DFT results

Q: What does PBE+U give for Eu2 Pt3 Tm3 (P63/mcm, #193)?
A: The a-axis lattice constant is 8.644 Å and the lattice parameter c is 6.108 Å.

Task: estimate the PBE result for FeCoZnSi (F-43m) (at 6 GPa).
Answer: a-axis lattice constant 5.714 Å, density ρ 7.415 g/cc, mean nearest-neighbour distance 2.474 Å, shortest Co–neighbor distance in the first coordination shell 2.474 Å, largest Co–ligand distance in the first coordination shell 2.474 Å and volume strain εV -3.694 %

Q: What does PBE give for Mn1 O4 Sr2 (I4/mmm, #139)?
A: The a-axis lattice constant is 3.812 Å, the lattice parameter c is 12.62 Å, the density ρ is 5.326 g/cc, the mean nearest-neighbour distance is 2.100 Å, the shortest O–neighbor distance in the first coordination shell is 1.906 Å and the largest O–ligand distance in the first coordination shell is 1.966 Å.
As measured, it has a = 3.79, c = 12.43 Å (K2MgF4 type).

Q: What does r2SCAN+D3(BJ) give for Pt3 Se8 Ti1 (C2/m, #12) (-2.4% biaxial strain in the (100) plane)?
A: The a-axis lattice constant is 23.99 Å, the unit cell dimension b is 3.599 Å, the lattice parameter c is 6.190 Å, the density ρ is 8.112 g/cc, the mean nearest-neighbour distance is 2.508 Å and the shortest Ti–neighbor distance in the first coordination shell is 2.560 Å.